Task: estimate the DFT-HSE06 result for Al-site Cu in AlAs (aluminum arsenide) (remark: a further charge may be stable; this method missed its lab check).
Answer: highest thermodynamically stable charge state 0.00 e and q_min (lowest stable charge state) -2 e

Q: What does LDA on r²SCAN+rVV10 geometries give for a substrate-free film of 6 cation planes cut parallel to (100) from a halite-type AlN crystal (Fm-3m) (adsorbate-free) (remark: not checked against measurements)?
A: The surface energy per unit area (mean of both faces) is 1.7 J/m^2, the ΔE vs. bulk WZ (P63mc) is 476.8 meV per cation, the energy of the crystal that it was cut from relative to the bulk wurtzite (P63mc) phase is 188.1 meV per cation and the vacuum-level difference ΔE_vac between the two sides (absolute value) is 0.01 eV.